monoclinic Mo₂ReSe₆ (space group Cm), ultrathin sheet, layer count 1 by rVV10 => energy of cleavage 0.49 J m-2